According to harmonic transition-state theory on rev-vdW-DF2, the reaction SiH4* + F* → SiH3* + HF* on Si-terminated C49-TiSi2(021) (axes a < c < b) (remark: this method missed its lab check on barriers; a lower path, on which other bonds change too, may exist) has a log10 k_fwd (s⁻¹ per site, unit coverages) at 200 °C of -0.8, a log10 k_fwd (s⁻¹ per site, unit coverages) at 300 °C of 1.6, a log10 k_fwd (s⁻¹ per site, unit coverages) at 400 °C of 3.4 and a log10 of the site-normalized backward rate constant in s⁻¹ at unit coverages, 300 °C of 4.3.
According to r2SCAN, amorphous gallium zinc oxide (2:1 Ga:Zn) with one O replaced by F (charge -1, as a fluoride ion, with two electrons trapped near it, with F bonded to Ga at 2.09 Å, Zn at 2.10 Å, Ga at 2.15 Å) (remark: a learned potential made the glass) has a harmonic frequency of the defect's highest localized mode with the host clamped of 322 cm^-1 and a Bader charge on that F atom of -0.81 e.
According to r2SCAN, cleavage on the (100) plane of TiO2 (P42/mnm) (rutile-type structure, cut between atomic planes 0.50 Å apart, with O outermost on both sides) has a decohesion stress at 1.05 Å opening without atomic relaxation of 18.4 GPa, a decohesion stress at 1.4 Å opening without atomic relaxation of 11.5 GPa, a decohesion stress at 1.9 Å opening without atomic relaxation of 5.34 GPa, a decohesion stress at 2.6 Å opening without atomic relaxation of 1.82 GPa and a decohesion stress at 3.6 Å opening without atomic relaxation of 0.31 GPa.
At the r2SCAN level, ZnSe (F-43m) shows a Bader charge of Zn (on the site beside 4 Se) of 0.82 e and a Bader charge of Se (on the site beside 4 Zn) of -0.82 e.